{"formula": "MgHfNiPd", "sg": "Cmm2", "xc": "DFT (PBEsol)", "E_form [eV per atom]": -0.5}
{"formula": "Mg₅CdTe₆", "sg": "P31m", "xc": "PET-OMAD-S (machine-learned potential)", "E_form [eV per atom]": -0.8}
{"formula": "YSc₂In₃Se₆", "sg": "C2/m", "xc": "DFT (PBEsol)", "remark": "doubtful: it relaxed to a cell whose proportions differ from the given one's by over 8%", "E_form [eV per atom]": -1.2}
{"formula": "HgZnSe₂", "sg": "P-4m2", "xc": "DFT (PBEsol)", "E_form [eV per atom]": -0.4}
{"formula": "WSnS2Se2", "sg": "R3m", "xc": "rVV10", "E_form [eV per atom]": -0.3}
{"formula": "Mo₂Sn₃Si", "sg": "Fmm2", "xc": "rSCAN", "remark": "doubtful: it includes the strain energy of another functional's geometry", "E_form [eV per atom]": 0.1}
{"formula": "HfTiSi2", "sg": "Amm2", "xc": "rev-vdW-DF2", "E_form [eV per atom]": -0.8}
{"formula": "Sr₂P₂O₇ (strontium pyrophosphate)", "sg": "C2/m", "xc": "DFT (PBEsol)", "E_form [eV per atom]": -2.8}
{"formula": "CsCO₃", "sg": "R-3c", "xc": "r2SCAN meta-GGA", "E_form [eV per atom]": -1.4}
{"formula": "SrCd₂Sn₂", "sg": "I4/mmm", "xc": "DFT-LDA", "E_form [eV per atom]": -0.4}
{"formula": "CdPbGe₂P₄", "sg": "I-4", "xc": "MS-B86bl", "E_form [eV per atom]": 0.1}
{"formula": "Pb4Bi2O", "sg": "I4/mmm", "xc": "r2SCAN meta-GGA", "E_form [eV per atom]": -0.3}
{"formula": "PtGaSi", "sg": "P4/nmm", "xc": "MS2", "remark": "doubtful: it includes the strain energy of another functional's geometry", "E_form [eV per atom]": -0.5}
{"formula": "Sn₃Si₆C", "sg": "Imm2", "xc": "r2SCAN meta-GGA", "E_form [eV per atom]": 0.4}
{"formula": "BeCN2", "sg": "I-4m2", "xc": "PET-OMat-S (machine-learned potential)", "E_form [eV per atom]": -0.5}
{"formula": "YW2Si2C", "sg": "P4/mmm", "xc": "optB88-vdW", "remark": "doubtful: it includes the strain energy of another functional's geometry", "E_form [eV per atom]": -0.3}
{"formula": "WVSi₂C₄", "sg": "P3m1", "xc": "vdW-DF-cx", "remark": "doubtful: it includes the strain energy of another functional's geometry", "E_form [eV per atom]": 0.1}
{"formula": "Hf₂LiGa", "sg": "Fm-3m", "xc": "r2SCAN meta-GGA", "E_form [eV per atom]": -0.2}
{"formula": "GaRh₃", "sg": "I4/mmm", "xc": "DFT (PBEsol)", "E_form [eV per atom]": -0.3}
{"formula": "Sc₂ZrO", "sg": "Cmmm", "xc": "SevenNet-0 (machine-learned potential)", "remark": "doubtful: it relaxed to a cell whose proportions differ from the given one's by over 8%", "E_form [eV per atom]": -1.6}
{"formula": "MgInAlSeS₃", "sg": "P1", "xc": "optB88-vdW", "remark": "doubtful: it includes the strain energy of another functional's geometry", "E_form [eV per atom]": -1.1}
{"formula": "MgZnY₄O₈", "sg": "F-43m", "xc": "r2SCAN meta-GGA", "E_form [eV per atom]": -3.2}
{"formula": "Hf₃C₂N", "sg": "P-3m1", "xc": "RPA@r2SCAN", "remark": "doubtful: it includes the strain energy of another functional's geometry", "E_form [eV per atom]": -1.4}
{"formula": "Zn₄SeS₂Te", "sg": "Cm", "xc": "r2SCAN meta-GGA", "E_form [eV per atom]": -0.8}
{"formula": "BaAgAuSe₂", "sg": "Cmme", "xc": "HSE06 hybrid DFT", "E_form [eV per atom]": -1.0}
{"formula": "Ba₂Sc₂AsP", "sg": "Imma", "xc": "r2SCAN+rVV10", "E_form [eV per atom]": -1.1}
{"formula": "In₂Al₂N₃As", "sg": "Cm", "xc": "DFT (PBEsol)", "E_form [eV per atom]": -0.4}
{"formula": "In6PAs4Sb", "sg": "Pmm2", "xc": "PET-OMAD-S (machine-learned potential)", "E_form [eV per atom]": -0.2}
{"formula": "Y₂ZnGeN₄", "sg": "I-4", "xc": "HSE06 hybrid DFT", "E_form [eV per atom]": -0.8}
{"formula": "LuRhPtAu", "sg": "Pmmm", "xc": "HSE06 hybrid DFT", "E_form [eV per atom]": -0.9}
{"formula": "BaHfAs₂", "sg": "P6₃/mmc", "xc": "r2SCAN meta-GGA", "E_form [eV per atom]": -1.3}
{"formula": "SrZn2Cl2F4", "sg": "Cm", "xc": "SevenNet-0+D3(BJ) (machine-learned potential)", "E_form [eV per atom]": -2.4}